[transition-state theory on ωB97M-V//r²SCAN+rVV10] amorphous SiO2 with 4.1 F per nm², ligand transfer F* + SiCl(CH3)3 → Cl* + SiF(CH3)3, which hands Cl to a top Si atom (originally bonded to 3 O and 1 F), 1.45 nm² cell (remark: r2SCAN+rVV10 missed its lab check on barriers; one patch of a glass that a learned potential made; the surface is metastable, as it has a lower form): log10 of the rate in s⁻¹ at which a free site reacts over the barrier with the gas at 1 Torr, 150 °C = -16.4, log10 of the rate in s⁻¹ at which a free site reacts over the barrier with the gas at 1 Torr, 250 °C = -13.2, log10 of the rate in s⁻¹ at which a free site reacts over the barrier with the gas at 1 Torr, 350 °C = -11.0, log10 of the unimolecular rate constant in s⁻¹ at 150 °C, adsorbed state to transition state = -9.4, log10 of the unimolecular rate constant in s⁻¹ at 250 °C, adsorbed state to transition state = -5.5, log10 of the unimolecular rate constant in s⁻¹ at 350 °C, adsorbed state to transition state = -2.8
[transition-state theory on HSE06-D3(BJ)//r²SCAN+rVV10] Ge(100)-(2×1), with one H on each dimer atom, reaction Ge-H* + ZrCl4 → Ge-ZrCl3* + HCl (ligand exchange on a hydrogen-ended surface), 1.28 nm² cell (remark: not checked against measurements; the products lie above the transition state): decadic logarithm of the rate per available site in 1/s, from the gas phase over the barrier, at 1 Torr and 100 °C = -6.6, decadic logarithm of the rate per available site in 1/s, from the gas phase over the barrier, at 1 Torr and 200 °C = -4.8, decadic logarithm of the rate per available site in 1/s, from the gas phase over the barrier, at 1 Torr and 300 °C = -3.6, decadic logarithm of the rate per available site in 1/s, from the gas phase over the barrier, at 1 Torr and 400 °C = -2.8, log10 of the rate coefficient in s⁻¹ for crossing the barrier out of the adsorbed state at 100 °C = -5.3, log10 of the rate coefficient in s⁻¹ for crossing the barrier out of the adsorbed state at 200 °C = -1.4